Simulation summary

compound & case & method & remark & result \\
\hline
amorphous InGaZnO4 quenched at 270 K/ps & O atom (bonded to 1 In, 1 Ga and 1 Zn; 3.52 Å from the defect) at an O vacancy holding two H (charge 0; as two H on metals; the missing O was bonded to 2 In, 1 Ga and 1 Zn; nearest metals Ga at 1.8 Å, In at 2.2 Å, In at 2.3 Å, Zn at 2.3 Å and In at 3.6 Å) & r2SCAN & such values missed their lab check; a learned potential made the glass & NQCC C_Q for ¹⁷O -5.43 MHz; electric field gradient asymmetry parameter 0.89 \\
amorphous In-Zn oxide (In:Zn = 1:3) & O atom (bonded to 2 In and 2 Zn at 1.96 to 2.19 Å), defect-free, quenched sample 3 & HSE06 on r2SCAN geometries & such values missed their lab check; a learned potential made the glass & NQCC C_Q for ¹⁷O -2.13 MHz \\